formula	space group	method	lattice parameter a [Å]	lab value
zincblende beryllium selenide	No. 216	HSEsol	5.119	a = 5.139 Å (sphalerite, 298 K)